DFT results

Calculations on the etch step (*Si)2(*SiH)SiH + I(g) → (*Si)2(*SiH)Si• + HI(g) (I• taking H) on Si(100)-(2×1), with one H on each dimer atom (1.18 nm² cell) with r2SCAN+rVV10 (remark: the saddle covers only part of the step) yield a I-H distance at the transition state (a bond that the reaction forms) of 2.40 Å and a Si-H distance at the transition state (a bond that the reaction breaks) of 1.52 Å. With a collision-limit estimate on ωB97M(2)//PBE0-D3(BJ), we obtain for the gas-phase reaction Ni(CO)3(PEt3) → Ni(CO)2(PEt3) + CO (remark: not checked against measurements) a log10 of an upper bound on the high-pressure rate constant in s⁻¹ (200 °C) of 0.4, a log10 of an upper bound on the high-pressure rate constant in s⁻¹ (300 °C) of 3.7 and a log10 of an upper bound on the high-pressure rate constant in s⁻¹ (400 °C) of 5.9.